r2SCAN+U+rVV10 predicts that MoLiRbCl₆ (space group C2, No. 5) has an energy above hull of 49 meV/atom and a density of 2.61 g/cm³.

r2SCAN meta-GGA predicts that Ru₆NbTi₅ (space group Immm, No. 71) has a volume of 14.6 Å³/atom.

r2SCAN meta-GGA gives Ir₁₂Mg₂P₇ (space group P6̄, No. 174) a states at the Fermi level of 0.43 per eV per atom.

r2SCAN+rVV10 gives AsSeS (space group C2/m, No. 12) an energy above hull of 110 meV/atom, a cohesive energy of 2.98 eV/atom and a density of 4.54 g/cm³.

r2SCAN+U+rVV10 predicts that Mn₂Tl₃Br₂Cl₅ (space group I4/mmm, No. 139) has a computed band gap of 3.97 eV.

HSE06 hybrid DFT gives CoGd₄Cl₅ (space group C2/m, No. 12) a computed band gap of 0.57 eV.

r2SCAN shifted to the HSE06 gap predicts that Li3Nb7O19 (space group P63/m) has a refractive index at long wavelengths of 2.30, an electronic permittivity of 5.29, a refractive index at 589 nm of 2.39, a birefringence at long wavelengths of 0.061, a birefringence at 589 nm of 0.076 and a Abbe number of 19.

r2SCAN meta-GGA gives NbFeRuIr (space group Pmmm) a colour CIELAB (L*) of 82, a colour CIELAB (a*) of -1, a colour CIELAB (b*) of 0.00 and a colour CIELAB (C*) of 1.

r2SCAN meta-GGA gives ZnSO4 (space group Pnma) an electron density of states mass of 0.47 m_e, an effective density of conduction states at 300 K of 8.2e+18 per cm³, a distance to the next conduction band of 1.91 eV, a hole mass of 2.2 m_e, a hole density of states mass of 6.2 m_e and an effective density of valence states at 300 K of 3.8e+20 per cm³.

r2SCAN meta-GGA predicts that CoFeAlS4 (space group P4122) has a bulk modulus of 100 GPa.

r2SCAN meta-GGA predicts that Pa₂CaBaO₇ (space group I4̄m2, No. 119) has an electron mass (in the ab plane) of 16 m_e.

r2SCAN+rVV10 gives SnHgSe (space group Cmcm, No. 63) a plasma frequency of 1.18 eV, a rms Fermi velocity of 5.09 ×10⁵ m/s, a resistivity times mean free path of 193 ×10⁻¹⁶ Ω m², a lowest plasma frequency of 0.83 eV, a highest plasma frequency of 1.40 eV and a resistivity times mean free path along best axis of 146 ×10⁻¹⁶ Ω m².